Hf(OiPr)4 adsorbed on TiN(111), with a full layer of O in the places of the next N, molecular adsorbate, areal density 0.68 nm⁻² | rev-vdW-DF2 (remark: an idealized termination; at best metastable, as a reacted form is lower in r2SCAN+rVV10; a bond of the surface opens) | shortest bond from adsorbate O to surface Ti 1.94 Å